{"compound": "Mg2In3GaO8", "space_group": "R-3m", "system": "-2.4% isotropic strain within the (11-20) plane", "method": "DFT (r2SCAN)", "calculated smallest direct gap [eV]": 2.791}